Calculations on V_Al^0 (site 1 of 3) in Al3In3N2As4 (P3m1, trigonal) (36-atom cell, chemical potentials of the pure elements) with PET-OMAD-S (machine-learned potential) yield a defect formation enthalpy ΔHf of 3.09 eV.
Calculations on Mg3Sc2Co2 (P2/m) with r2SCAN yield an a-axis length of 3.540 Å, a b-axis lattice constant of 3.536 Å, a unit-cell parameter c of 10.80 Å, a calculated density of 3.495 g/cm^3, an average nearest-neighbor distance of 2.623 Å and a mean bond length at the Sc site for 6-fold coordination of 2.673 Å.
With r2SCAN, we obtain for the (010) surface of Ba2N2At (C2/c) (4.4 Å film) an average nearest-neighbor distance of 2.280 Å, a distance between the top and bottom atomic planes of the slab of 2.947 Å and a min. internuclear distance of 1.300 Å.
With HSE06, we obtain for the (100) facet of Ni3Ta2 (P4/nmm, tetragonal) (thickness t = 9.4 Å) a DOS near EF (about ±0.2 eV) of 0.539 states/eV per atom.
With PBEsol, we obtain for Al_i^0 in AlAg5 (P4/mmm, tetragonal) (Ag-rich limit, 24-atom supercell) a defect formation enthalpy ΔHf of 2.71 eV.
Calculations on C_N in inverse perovskite InLa3N (doped with 12.5% carbon) with r2SCAN yield an a-axis length of 5.152 Å, an average distance from the dopant site to its 6 nearest neighbors of 2.586 Å and a relative variation of the volume per atom of 0.842 %.
With HSE06, we obtain for Ni_Al in C15 ytterbium dialuminide (1 in every 16 substituted) (remark: doubtful: it includes the strain energy of another functional's geometry) a substitution energy of 0.04 eV.
With PET-MAD-S 1.6 (machine-learned potential), we obtain for Hf_Sr in In4Sr2Ba3 (P-3m1, trigonal) (1 in every 8 substituted) a substitution energy of 1.96 eV.
Calculations on O_C (site 3 of 7) in Nb2Ta3V2C7 (R3m, rhombohedral) (doped with 14.3% oxygen) with PBEsol+DMFT yield a maximum long-time d-shell magnetic moment in the paramagnetic phase of 0.544 Bohr magnetons and a largest instantaneous d-shell magnetic moment of 1.912 Bohr magnetons.
Calculations on Cd2SnO4 (Pbam) with GW (G0W0 from HSE06) yield a computed maximum bandgap in the neighbourhood of the Fermi energy of 2.209 eV and a computed electronic gap between occupied and empty levels of 2.209 eV.
Calculations on Ag_Ga in zinc-blende gallium monophosphide (1 in every 27 substituted) with LDA (remark: doubtful: the moment doesn't fit the electron count, so bands are partly filled on this k-mesh) yield a net spin magnetic moment per cell of 0.742 Bohr magnetons and a highest spin magnetic moment among all atomic sites of 0.085 Bohr magnetons.
With HSE06, we obtain for distrontium silicate (Fddd, orthorhombic) a ΔEf of -3.12 eV/atom. Experimentally, Sr2SiO4 (phase not stated) has a formation enthalpy of -2304.5 kJ/mol (298 K).